DFT results

compound & system & theory & remark & infrared intensity (per cell, summed over both in-plane directions) [km/mol] \\
\hline
amorphous InGaZnO4 with 6.9 OH per nm² & band of the bend of OH bonded to Ga and In (the 2nd highest in wavenumber of 4 such; one mode per cell) at the reacting site after the step O-H* + O-WF5* → (O)2WF4* + HF (earlier: WF6 binds at O-H and loses F as HF), 1.2 nm² cell & PBEsol & not checked against measurements; one small patch, and a learned potential made the glass; the product may have lower forms; rough, from few k-points & 100 \\